Computed values

We ran HSE06 hybrid DFT on the Cu_i^× defect in rhombohedral Mg4NiCu2 in R-3m (simulation box of 28 atoms) and found that its density of states within about 0.4 eV of the Fermi energy is 0.305 states/eV per atom.

We ran Stillinger-Weber (force field) on Hg3STe2 in Imm2 and found that its incompressibility is 48 GPa.

When the Zn_Li defect in rhombohedral LiMgH3 in R-3 (1/8 substitution) is calculated with DFT (PBEsol) (remark: doubtful), the total spin moment per cell is 0.349 μ_B and the maximum local spin moment is 0.069 μ_B.

When a neutral Sr interstitial in Cs2SrMnBr6 in P-3m1 (30-atom cell) is calculated with MVS, the total spin moment per cell is 13.06 μ_B and the maximum local spin moment is 4.268 μ_B.

We ran rev-vdW-DF2 on trigonal Ce2GeBr2 in P-3m1 and found that its unit-cell parameter a is 4.232 Å, its c-axis lattice parameter is 9.923 Å, its crystal density is 5.532 g/cc, its mean nearest-neighbor separation is 2.987 Å and its average nearest-neighbor distance around Br (CN = 3) is 3.027 Å.

When the (11-20) surface of KPtF6 in R-3m (7.6 Å film) is calculated with SevenNet-l3i5 (machine-learned potential), the surface energy γ is 0.06 J m-2.

When tetragonal HfTiIrAl8 in I4/mmm is calculated with PBEsol+D3(BJ)-ATM, the E_form is -0.47 eV atom⁻¹.

When orthorhombic LaPdGa2Si in Imm2 is calculated with r2SCAN meta-GGA, the mean atomic volume is 19.0 Å³/atom.

When tetragonal LaYAg2(110) surface in P4/mmm (10.3 Å slab) is calculated with HSE06 hybrid DFT, the computed band gap is 0.00 eV.

When CaNiCN in P4/nmm is calculated with TM, the density of states within about 0.2 eV of the Fermi energy is 0.301 states/eV per atom.

When orthorhombic ordered Cd0.8Hg0.2S0.6Se0.4 in Imm2 is calculated with DFT-LDA, the orientationally averaged effective hole mass (harmonic average) is 0.135 m₀.

We ran r2SCAN+SOC on the Va_Nb^× defect (11-fold site) in tetragonal Nb5Ga2Sb in I4/mcm (simulation box of 32 atoms) and found that its density of states within about 0.4 eV of the Fermi energy is 0.467 states/eV per atom.

When a neutral Ni vacancy in NiCo2Te4 in I41/amd (28-atom cell) is calculated with r2SCAN meta-GGA, the average outward relaxation of the first-neighbor shell around the defect is 0.022 Å and the largest atomic shift in the host crystal is 0.023 Å.

When cubic FrRbMnF6 in F-43m is calculated with DFT (PBEsol), the incompressibility is 17 GPa.

We ran r2SCAN+D4 on monoclinic Ga2AlP3(100) surface in C2 (17.3 Å slab) (remark: doubtful: it includes the strain energy of another functional's geometry) and found that its surface energy γ is 1.14 J m-2.

We ran HSE06 hybrid DFT on trigonal NbTi2C3(10-10) surface in P-3m1 (5.3 Å slab) (remark: doubtful: it includes the strain energy of another functional's geometry) and found that its surface energy γ is 3.90 J m-2.